| Formula | Case | Method | Remark | 8 eV total electron ionisation (EI) cross-section [Å²] | 10 eV total electron ionisation (EI) cross-section [Å²] | 12 eV total electron ionisation (EI) cross-section [Å²] | 15 eV total electron ionisation (EI) cross-section [Å²] | 20 eV total electron ionisation (EI) cross-section [Å²] | 30 eV total electron ionisation (EI) cross-section [Å²] |
|---|---|---|---|---|---|---|---|---|---|
| gaseous AlMeEt | name: ethyl(methyl)aluminium | binary-encounter-Bethe (BEB) theory on G0W0 levels//ωB97X-D3(BJ) | not checked against measurements | 0.168 | 0.640 | 1.31 | 2.92 | 6.14 | 10.3 |
| gaseous Rh(EtCp)2 | name: bis(ethylcyclopentadienyl)rhodium | binary-encounter-Bethe (BEB) theory on G0W0 levels//ωB97X-D3(BJ) | not checked against measurements | 0.737 | 2.63 | 4.87 | 10.0 | 19.5 | 32.8 |
| gaseous IrH(CO) | name: carbonylhydridoiridium | binary-encounter-Bethe (BEB) theory on G0W0 levels//ωB97X-D3(BJ) | not checked against measurements | 0.00507 | 0.615 | 1.61 | 3.07 | 5.44 | 8.54 |
| gaseous Hf(SH) | name: (sulfanyl)hafnium | binary-encounter-Bethe (BEB) theory on G0W0 levels//ωB97X-D3(BJ) | not checked against measurements | 0.694 | 1.96 | 3.44 | 5.50 | 7.99 | 10.5 |